Task: estimate the HSE06 result for La<sub>4</sub>N<sub>4</sub>S<sub>3</sub>TeTi<sub>2</sub> (space group Amm2, no. 38).
Answer: density 5.772 g/cm³, mean distance to the nearest neighbour 2.398 Å, lattice constant a 5.761 Å, lattice constant b 5.762 Å, lattice constant c 16.14 Å and mean distance from S to its nearest neighbour 2.519 Å

Task: estimate the LDA result for In-site C (site 2 of 2) in gamma-InSe (space group R3m, no. 160) (1/14 substitution).
Answer: calculated gap between filled and empty levels 0.000 eV

Q: What does r2SCAN give for CsKSnF<sub>6</sub> (cesium potassium tin fluoride) (space group C2, no. 5)?
A: The volume is 22.6 Å³ per atom.

Task: estimate the PBEsol result for a neutral W vacancy defect in intermetallic ScW<sub>2</sub>Fe<sub>9</sub> (space group R-3m, no. 166) (36-atom supercell).
Answer: mean outward shift of the defect site's first shell of neighbours -0.020 Å and largest shift of a host atom 0.100 Å

Task: estimate the OFR2 result for Zr<sub>2</sub>Ge (zirconium germanide) (space group P-62m, no. 189).
Answer: density of states within about 0.4 eV of the Fermi level 0.701 states/eV per atom

Task: estimate the HSE06 result for Ta substituting for Mg in Mg2SiO4 (space group Fd-3m) (1 in 8) (remark: doubtful: two programs disagree under PBEsol).
Answer: largest spin moment on one atom 0.701 μB

Q: What does HSE06 give for the (110) surface of Si (space group Ia-3) (4.7 Å film, hydrogen-capped)?
A: The electron affinity is 2.68 eV.

Q: What does TM give for Sb substituting for Ir in RhIr2Te6 (space group C2/m) (1 in 12) (remark: doubtful: it includes the strain energy of another functional's geometry)?
A: The substitution energy is 1.72 eV.